Q: What does LAK on r2SCAN geometries give for an In atom (neighbours O at 2.10, 2.11, 2.12, 2.19 and 2.43 Å; nearest metal Ga at 3.33 Å; 2.53 Å from the defect) at an O vacancy (charge +1; the missing O was bonded to 3 In and 1 Ga; nearest metals In at 2.1 Å, In at 2.3 Å, Ga at 2.3 Å, In at 2.5 Å and Ga at 3.4 Å) in amorphous InGaZnO4 (remark: a learned potential made the glass; it may ionize in a larger cell; this form is never the stable one in HSE06)?
A: The s contribution to the local spin moment in the PAW sphere is 0.021 electrons, the p-electron spin moment of the atom within its PAW sphere is -0.001 electrons and the d-projected spin population within the atomic PAW sphere is 0.000 electrons.